crystal & space group & theory & remark & result \\
\hline
zinc metaarsenite (ZnAs2O4) & P2_1/c, no. 14 & r2SCAN+rVV10 & - & stiffness coefficient c46 -0.7 GPa \\
UNpO4 & R-3m, no. 166 & r2SCAN+U & - & average partial charge on uranium by Bader partitioning 2.64 e; average partial charge on neptunium by Bader partitioning 2.56 e; average partial charge on oxygen by Bader partitioning -1.30 e \\
Ti5PtZn4 & P4/mmm & r2SCAN & metallic, and in good metals electrons carry most of the heat & Pugh ratio (K/G) 3.17; longitudinal speed of sound 4.96 km/s; transverse sound velocity 2.33 km/s; Debye sound velocity v_D 2.63 km/s; Debye temperature θ_D 314 K; minimum phonon thermal conductivity 0.87 W/(m K) \\
Sr3CaMn3TiO12 & Pma2, no. 28 & r2SCAN+U shifted to the HSE06 gap & - & refractive index n_a at 589 nm 2.87; RI at 589 nm (along b) 2.81; index of refraction along c at a wavelength of 589 nm 2.76 \\